First-principles data

With optB88-vdW//rev-vdW-DF2, we obtain for SiH$_{3}$Cl(ads) → SiH$_{2}$Cl(ads) + H(ads) on NbSi$_{2}$(10$\bar{1}$2) (Si termination, Cl precoverage 9.1 nm⁻²) (in-plane cell area 1.53 nm²) (remark: the same calculation in rev-vdW-DF2 missed its lab check on clean surfaces' barriers; the surface itself rearranges; the layer rearranges into a lower form than its reference; an adsorbed state may be short-lived; the layer has a lower arrangement that the search missed; counts from the reactant's rearranged layer; the top may be too high, as its layer is in a higher form than the reactant's; the search may have missed a lower arrangement of the layer; may include a further rebuilding of the surface; the barrier may be far too high, as the top wasn't joined to the reactant; no saddle, as the path falls straight to the products) an energy barrier of the proposed pathway from the adsorbed reactant of 0.81 eV. Calculations on the reaction SiH3SiH2* → SiH3* + SiH2* on Si-terminated IrSi(011) (axes b < a < c) precovered with 10.2 F per nm² (in-plane cell area 1.57 nm²) with optB88-vdW//rev-vdW-DF2 (remark: the same calculation in rev-vdW-DF2 missed its lab check on clean surfaces' barriers; the surface itself rearranges; the layer rearranges into a lower form than its reference; an adsorbed state may be short-lived; the layer has a lower arrangement that the search missed; counts from the reactant's rearranged layer; the top may be too high, as its layer is in a higher form than the reactant's; the search may have missed a lower arrangement of the layer; may include a further rebuilding of the surface; the barrier may be far too high, as the top wasn't joined to the reactant; no saddle, as the path falls straight to the products) yield an energy barrier of the proposed pathway from the adsorbed reactant of 1.55 eV. Calculations on H$_{2}$_ad → 2 H_ad on Rh(100) with RPBE//rev-vdW-DF2 (remark: it probably has a faster way to split; no saddle was found on the path; the top lies below the separated reactants or products) yield an energy barrier of the proposed pathway from the adsorbed reactant of -0.05 eV and a highest energy on the proposed pathway, relative to the vapor-phase reactant of 0.00 eV. With r2SCAN+rVV10//rev-vdW-DF2, we obtain for the reaction NiCp(NO)* → Ni(Cp)* + NO* on Ni-terminated δ-Ni2Si(100) (axes b < a < c) precovered with 4.8 I per nm² (in-plane cell area 1.05 nm²) (remark: the same calculation in rev-vdW-DF2 missed its lab check on clean surfaces' barriers; no saddle was found on the path) an energy barrier of the proposed pathway from the adsorbed reactant of 0.30 eV and a highest energy on the proposed pathway, relative to the vapor-phase reactant of -1.49 eV. With optB88-vdW//rev-vdW-DF2, we obtain for the reaction N2O* → NO* + N* on Ir(111) precovered with 1.9 hfac per nm² (1.61 nm² cell, hfac: hexafluoroacetylacetonate) (remark: the same calculation in rev-vdW-DF2 missed its lab check on clean surfaces' barriers; the barrier may be far too high, as the top wasn't joined to the reactant; no saddle, as the path falls straight to the products) an energy barrier of the proposed pathway from the adsorbed reactant of 0.29 eV, a proposed-path E$_{max}$ relative to infinitely separated product adsorbates of 1.45 eV and a highest energy on the proposed pathway, relative to the vapor-phase reactant of -0.18 eV. Calculations on the reaction Al(MeCp)I* → Al(MeCp)* + I* on Al-terminated D023-ZrAl3(110) with rev-vdW-DF2 (remark: this method missed its lab check; no saddle was found on the path) yield an energy barrier of the proposed pathway from the adsorbed reactant of 0.00 eV. Calculations on the dissociation of adsorbed Co(CO)$_{3}$(NO) into adsorbed Co(CO)$_{2}$(NO) and CO on the Co/Si-terminated CoSi(100) surface bearing 12.8 H atoms per nm² (in-plane cell area 1.17 nm²) with rev-vdW-DF2 (remark: this method missed its lab check on clean surfaces' barriers; the layer rearranges into a higher form than its reference, and a lower one may exist; an adsorbed state may be short-lived; it may split as it lands; the barrier may be far too high, as the top wasn't joined to the reactant; no saddle, as the path falls straight to the products) yield an energy barrier of the proposed pathway from the adsorbed reactant of 0.26 eV. With rev-vdW-DF2, we obtain for dissociation of adsorbed MoBr$_{4}$ into MoBr$_{3}$* and Br* on Si-terminated Mo$_{5}$Si$_{3}$(110) (remark: this method missed its lab check; it probably has a faster way to split; no saddle was found on the path) an energy barrier of the proposed pathway from the adsorbed reactant of 0.36 eV and a highest energy on the proposed pathway, relative to the vapor-phase reactant of -2.81 eV. Calculations on the reaction AlCl3* → AlCl2* + Cl* on Al-terminated Al3Ta(110) precovered with 3.6 N(CH3)2 per nm² (1.4 nm² cell) with RPBE//rev-vdW-DF2 (remark: no saddle, and the path may rise further) yield an energy barrier of the proposed pathway from the adsorbed reactant of 0.95 eV and a highest energy on the proposed pathway, relative to the vapor-phase reactant of 0.91 eV. Calculations on the reaction Co(Me-amd)2* → Co(Me-amd)* + Me-amd* on Si-terminated CoSi2(111) precovered with 5.4 CH3 per nm² (1.49 nm² cell, Me-amd: N,N'-dimethylacetamidinate) with RPBE//rev-vdW-DF2 (remark: the surface itself rearranges; an adsorbed state may be short-lived; the barrier may be far too high, as the path may not begin at the reactant's lowest pose; the barrier may be far too high, as the top wasn't joined to the reactant; no saddle, as the path falls straight to the products; the reactant is unbound in this method, so this means little) yield an energy barrier of the proposed pathway from the adsorbed reactant of 0.14 eV. Calculations on the elementary step Si$_{2}$H$_{6}$* → 2 SiH$_{3}$* on a NiSi$_{2}$(111) slab with Si termination and 5.2 CH$_{2}$CHCH$_{2}$/nm² precoverage (in-plane cell area 1.15 nm²) with RPBE//rev-vdW-DF2 (remark: the surface itself rearranges; the layer rearranges into a lower form than its reference; the layer has a lower arrangement that the search missed; counts from the reactant's rearranged layer; the search may have missed a lower arrangement of the layer; no saddle, and the path may rise further; the reactant is unbound in this method, so this means little) yield an energy barrier of the proposed pathway from the adsorbed reactant of 2.96 eV. Calculations on the dissociation of adsorbed O$_{2}$ into 2 O adatoms on Ru(0001) with CO preadsorbed at 5.9 nm⁻² (in-plane cell area 1.02 nm²) with r2SCAN+rVV10//rev-vdW-DF2 (remark: the same calculation in rev-vdW-DF2 missed its lab check on clean surfaces' barriers; an adsorbed state may be short-lived; no saddle, as the path falls straight to the products) yield an energy barrier of the proposed pathway from the adsorbed reactant of 0.06 eV. Calculations on *SiH$_{2}$(CH$_{3}$)$_{2}$ → *SiH(CH$_{3}$)$_{2}$ + *H over Co(0001) with optB88-vdW//rev-vdW-DF2 (remark: the same calculation in rev-vdW-DF2 missed its lab check; it probably has a faster way to split; no saddle was found on the path; further bonds break past the saddle) yield an energy barrier of the proposed pathway from the adsorbed reactant of 0.00 eV and a highest energy on the proposed pathway, relative to the vapor-phase reactant of -0.39 eV. With optB88-vdW//rev-vdW-DF2, we obtain for Mo((CH$_{3}$)$_{3}$CN)2Cl$_{2}$* → Mo((CH$_{3}$)$_{3}$CN)2Cl* + Cl* on Mo(110) with 24.0 B nm⁻² preadsorbed (in-plane cell area 1.75 nm²) (remark: the same calculation in rev-vdW-DF2 missed its lab check on clean surfaces' barriers; an adsorbed state may be short-lived; the barrier may be far too high, as the path may not begin at the reactant's lowest pose; the search may have missed a lower arrangement of the layer; no saddle was found on the path) an energy barrier of the proposed pathway from the adsorbed reactant of 0.95 eV. With optB88-vdW//rev-vdW-DF2, we obtain for the reaction Al(dmap)(CH3)* → Al(dmap)* + CH3* on Al-terminated NiAl(100) (dmap: 1-dimethylamino-2-propoxide) (remark: the same calculation in rev-vdW-DF2 missed its lab check; no saddle was found on the path) an energy barrier of the proposed pathway from the adsorbed reactant of 0.27 eV. With optB88-vdW//rev-vdW-DF2, we obtain for the reaction SiH4* → SiH3* + H* on Si-terminated MnP-type RhSi(011) (axes b < a < c) precovered with 4.4 PF3 per nm² (in-plane cell area 1.58 nm²) (remark: the same calculation in rev-vdW-DF2 missed its lab check on clean surfaces' barriers; an adsorbed state may be short-lived; it may split as it lands; no saddle was found on the path) an energy barrier of the proposed pathway from the adsorbed reactant of 0.09 eV.